Simulation summary

We ran HSE06-D3(BJ)//r²SCAN+rVV10 on the reaction O-Al(iBu)2* + H → O-Al(iBu)* + isobutane (ligand's removal by a hydrogen atom; following O-H* + Al(iBu)3 → O-Al(iBu)2* + isobutane; the grafted Al is bonded to one O and one OH of the surface) on α-cristobalite SiO2(101) at a hydroxyl coverage of 4.9 nm⁻² (one OH per silanol Si) (cell area 1.63 nm²) and found that its lowest unoccupied level of the slab (after the step, with any gaseous product gone, relative to vacuum) is -2.11 eV.